DFT results

compound & space group & case & method & remark & result \\
\hline
ligand redistribution RuCl4(g) + SiH2I2(g) → RuCl3I(g) + SiH2ClI(g) & - & - & ωB97M-V//ωB97X-D3(BJ) & not checked against measurements; a ground state's spin is unsure & Δ_rH(298 K) -49.7 kJ/mol; Gibbs free energy change for the reaction at 100 °C and 1 bar -54.8 kJ/mol; Gibbs free energy change for the reaction at 200 °C and 1 bar -56.0 kJ/mol; Gibbs free energy change for the reaction at 300 °C and 1 bar -57.3 kJ/mol; Gibbs free energy change for the reaction at 400 °C and 1 bar -58.6 kJ/mol \\
ordered Hf0.5Zr0.5O2 & Pc & N_O–La_Zr, polar orthorhombic phase, Hf and Zr in alternate (001) planes, charge +1, spin 1/2, on the O site with 2 Hf and 2 Zr at a mean 2.19 Å, about C1 symmetry, nucleus: Hf with 7 O at 1.99 to 2.45 Å and 1 N at 2.14 Å, 2.14 Å from the atom with the most spin & PBEsol on HSE06 geometries & the isotropic part lacks core polarization & ¹⁷⁷Hf isotropic hyperfine parameter a_iso -14.7 MHz; ¹⁷⁷Hf anisotropic hyperfine parameter b (A∥ = a + 2b) -0.35 MHz \\
OH-terminated α-cristobalite SiO2(101) with 4.9 single Si-OH groups per nm² & - & band of the O-H stretch of hydrogen-bonded OH bonded to Si (one mode per cell) at the reacting site after the step In-O-H* + HfCl4 → In-O-HfCl3* + HCl (earlier: InMe3 binds at O-H and loses Me as CH4, then H2O replaces the grafted group's Me with OH, releasing CH4 (twice)), cell area 1.6 nm² & r²SCAN+rVV10 & such values missed their lab check in r2SCAN+rVV10; the product may have lower forms & band position (harmonic approximation) 3249 cm^-1; vibrational wavenumber in the harmonic approximation with hydrogen exchanged for deuterium 2374 cm^-1 \\
dimerized silicon (100)-(2×1) with one Si–H bond per dimer atom & - & reaction Si-H* + Si3H8 → Si-SiH2(SiH3)* + SiH4 (ligand exchange on a hydrogen-ended surface), 1.18 nm² supercell & rev-vdW-DF2//r²SCAN+rVV10 & not checked against measurements & adsorption energy prior to reaction (negative values indicate binding) -0.51 eV; reaction energy from separated reactants to separated products -0.44 eV; ΔE (separated reactants → adsorbed products, before desorption) -0.62 eV; energy cost of releasing the product molecule from the surface into the gas phase 0.18 eV \\
α-Al2O3 & R-3c & C on O's site next to F on O's site, in its lowest form at each charge & HSE06 & the supercell may bias an open shell's anisotropy; not checked against measurements & lowest eigenvalue of the elastic dipole tensor in charge state 0 (positive for lattice expansion) 8.1 eV; intermediate principal elastic dipole component, charge 0 (sign convention: positive = expansive) 11.3 eV; elastic dipole tensor, max. principal value (q = 0, > 0 for expansion) 17.7 eV \\
reaction Co(iPr-dad)2* → Co(CH3CH(CH3)NCHCNCH(CH3)CH3)(iPr-dad)* + H* on Si-terminated CoSi2(111) precovered with 5.4 Cl per nm² & - & 1.49 nm² cell, iPr-dad: 1,4-diisopropyl-1,4-diazabutadiene & r²SCAN+rVV10//rev-vdW-DF2 & the same calculation in rev-vdW-DF2 missed its lab check on clean surfaces' barriers; the barrier may be too high, as the path starts above the reactants' lowest state; any barrier to entering the layer is left out & transition-state energy relative to the gas-phase reactant -0.70 eV \\
the reaction Al(hfac)* → Al* + hfac* on Al/Cu-terminated θ-CuAl2(101) & - & hfac: hexafluoroacetylacetonate & rev-vdW-DF2 & a much lower path may exist & d_TS(Al-O), breaking bond 2.29 angstrom; magnitude of the TS imaginary frequency with the slab atoms held fixed 66 cm^-1; q_ads(TS), net Bader charge -1.22 e; zero-point energy correction to the forward activation energy -0.05 eV \\
β-N4Si3 & - & O_i–P_Si, overall spin moment 1 μB when the defect charge is -2, 0 μB when it is -3, metastable arrangement when it is -2 & HSE06 + one-dimensional multiphonon theory & it has rearranged away from the named sites; one charge is never the lowest (negative U); from an extrapolated curve; other routes probably dominate; such values missed their lab check badly, and real capture can be far faster & hole capture cross section by direct multiphonon emission at 300 K for the defect in charge state -3 9.4e-22 cm²; hole capture cross section by direct multiphonon emission at 150 K for the defect in charge state -3 6.7e-22 cm²; hole capture cross section by direct multiphonon emission at 450 K for the defect in charge state -3 2.9e-21 cm²; nonradiative hole capture coefficient at 300 K, direct multiphonon emission, for a centre initially in charge state -3 1.1e-14 cm³/s; apparent activation energy E_σ for hole capture at charge -3, from the cross-section near 300 K 0.05 eV \\